| crystal | system | functional | remark | result |
|---|---|---|---|---|
| reaction Ni(tmeda)Cl2* → Ni(CH3N(CH3)CH2CHN(CH3)CH3)Cl2* + H* on Al/Ni-terminated NiAl(110) | tmeda: tetramethylethylenediamine | rev-vdW-DF2 | this method puts whole depositions too far uphill | surface reaction energy ΔE, each adsorbate in its own cell -0.48 eV |
| NH2/NH-terminated amorphous Si3N4 (4.3 NH2/nm², 4.3 NH/nm²) | reaction NH2* + HexSH → C6H13S* + NH3 (HexSH = hexanethiol), in-plane cell area 1.16 nm² | rev-vdW-DF2//r2SCAN+rVV10 | not checked against measurements; its edge-sharing tetrahedra may be unusually reactive; one patch of a glass that a learned potential made; the slab has a lower form | reaction energy between isolated reactants and isolated products -0.38 eV |